Computed values

formula, symmetry, system, functional, remark, result
α-cristobalite SiO2(101) with a single-silanol density of 4.9 nm⁻², -, "band of the O-H stretch of weakly hydrogen-bonded OH bonded to Si (2 modes per cell) at the reacting site after the step O-H* + SiMe3(NMe2) → O-SiMe3* + HNMe2, 1.6 nm² supercell", rev-vdW-DF2, such values missed their lab check in r2SCAN+rVV10; the product may have lower forms, intensity-weighted mean harmonic frequency 3640 1/cm
amorphous oxide of In and Zn in the atomic ratio 1:5, -, "O atom (bonded to 4 Zn at 1.89 to 2.05 Å), defect-free, melt-quenched sample 5", r²SCAN with semicore states, such values missed their lab check; a learned potential made the glass, C_Q (e²qQ/h) of ¹⁷O -1.87 MHz
NH* + O* → OH* + N* step on the Si/Ti-terminated (0001) facet of Ti5Si3, -, -, rev-vdW-DF2, not checked against measurements; the program warned about an electronic state; an adsorbed atom has sunk below the surface, "reaction energy relative to isolated adsorbed species, without coadsorbate interactions -0.34 eV"
H_i in a-Sn-Zn-O (Sn:Zn = 1:2), -, "number of atoms: 154, sample index: 1", HISS + transition-state theory with r²SCAN prefactors, "a learned potential made the glass; the activation energy is too high, to judge by measurements on In-Ga-Zn oxides", log10 of the defect diffusion coefficient in cm²/s for charge state +1 at 100 °C -20.2; log10 of the defect diffusion coefficient in cm²/s for charge state +1 at 200 °C -16.3; log10 of the defect diffusion coefficient in cm²/s for charge state +1 at 300 °C -13.8; log10 of the defect diffusion coefficient in cm²/s for charge state +1 at 400 °C -12.1
amorphous In-Zn oxide (In:Zn = 1:2), -, "O atom (bonded to 2 In and 2 Zn; 3.80 Å from the defect) at interstitial H (charge -1; as a hydroxyl; nearest metals Zn at 2.2 Å, Zn at 2.4 Å, Zn at 2.5 Å, In at 2.7 Å and In at 2.7 Å)", DFT (r2SCAN), "not checked against measurements; a learned potential made the glass; metals trap two of the electrons, and in HSE06 such forms are almost never as stable as charge +1; includes a lasting rearrangement of the glass; without the cell's charged background, about 0.2 eV higher per unit of positive charge; with the core hole its sign may differ", "initial-state contribution to the O 1s binding energy shift from the average over O atoms in the defect-free film -0.09 eV; O 1s BE shift (initial state only, same atom, defective minus pristine) -0.03 eV"
ligand redistribution WCl5(g) + GeH4(g) → WHCl4(g) + GeH3Cl(g), -, -, ωB97M-V//ωB97X-D3(BJ), not checked against measurements; strong spin-orbit coupling is left out, 298 K reaction enthalpy 13.4 kJ/mol; Gibbs free energy change for the reaction at 100 °C and 1 bar 0.0 kJ/mol; Gibbs free energy change for the reaction at 200 °C and 1 bar -3.6 kJ/mol; Gibbs free energy change for the reaction at 300 °C and 1 bar -7.2 kJ/mol; Gibbs free energy change for the reaction at 400 °C and 1 bar -10.8 kJ/mol
alpha-Al2O3, R-3c, "Ga on Al's site next to Zn on Al's site, charge +1, spin 1, about C1 symmetry, nucleus: O with 2 Al at 1.85 to 1.94 Å, 1 Zn at 1.92 Å and 1 Ga at 2.08 Å, 2.86 Å from the atom with the most spin", DD-PBE0 on HSE06 geometries, "HSE06, which gave the structure, may spread the hole too far", a_iso(¹⁷O) -12.9 MHz; electron–nuclear dipolar coupling constant T for ¹⁷O (A∥ = A_iso + 2T) -16.7 MHz; ¹⁷O nuclear quadrupole coupling e²Qq/h -5.45 MHz; Voronoi spin population of the atom 0.200 electrons
c-indium oxide, -, "Hf_{In}–Zn_{In} pair, charge 0, on the In site with 6 O at 2.13 to 2.23 Å and the In site with 6 O at 2.18 Å, atom: Zn with 6 O at 2.11 to 2.34 Å, part of the defect", r²SCAN ΔSCF, "such values missed their lab check, which had only other elements", "ΔEB(Zn 2p) relative to Zn_In (q = -1) 0.51 eV; Zn 2p BE shift due to initial-state effects, relative to the Zn-on-In defect at q = -1 0.51 eV; core-hole screening contribution to the Zn 2p binding-energy shift with respect to substitutional Zn_In with charge -1 0.00 eV"
β-gallium oxide, "C2/m, monoclinic", "Ti_{Ga}–V_{O} pair, 6 O around the Ga site (mean 2.00 Å) and 3 Ga around the O site (mean 1.87 Å), M = 0 μ_B for charge +1, 1 μ_B for charge 0", DFT (r2SCAN), the pair isn't bound at some charges; from an extrapolated curve; such values missed their lab check, "structural relaxation energy of the q = 0 state from the atomic positions of the q = +1 state 0.99 eV; electron–phonon coupling strength (Huang–Rhys factor) in charge state 0, from the geometry of charge state +1 25"
parallel-plate capacitor of wurtzite-type Al0.67Sc0.33N(0001) with both Pt(111) plates grounded, -, "8 cation planes thick, ordered alloy with zigzag chains of the rarer cation, fcc Pt strained to fit the film, abrupt single-domain model, with Ti in place of the metal of the electrode's first plane at its top interface, polarized away from the top interface, at the interface that the polarization points away from", r²SCAN+rVV10, not checked against measurements; an electrode reconstructed, areal density of contacts between nitrogen in the film and titanium in the electrode 25.3 per nm²; min. contact length (film N to electrode Ti) 2.11 Å; average N(film)–Ti(electrode) contact distance 2.26 Å; areal density of contacts between aluminum in the film and titanium in the electrode 18.1 per nm²; min. contact length (film Al to electrode Ti) 2.62 Å; average Al(film)–Ti(electrode) contact distance 2.94 Å
Mg/Zr co-substituted wurtzite-type AlN with cation fractions x_Mg = 25% and x_Zr = 25% and the dopants fully segregated to every second cation plane normal to [0001], -, "supercell of Al24Mg12Zr12N48, σij = 0 for all components", hybrid DFT (HSE06), -, ε⊥(0) relative to c at fixed strain 10.31; ε∥(0) for E ∥ c at fixed strain 12.61
a-As2Se3, -, "reaction As-Se + H2 → As-H + H-Se of one molecule with one As-Se bond, a single 2.52 Å bond, picked for its low product energy, between the attacked As (bound to 3 Se) and the leaving Se (bound to 2 As, bond angle 87°)", rev-vdW-DF2 on r²SCAN+rVV10 geometries, "barely checked against measurements; a learned potential made the glass; probably about 0.2 eV too low, to judge by coupled cluster on molecules", transition state energy ETS (referenced to the free gas and pristine glass) 1.28 eV; energy barrier relative to the most stable pre-reaction complex at the bond 1.27 eV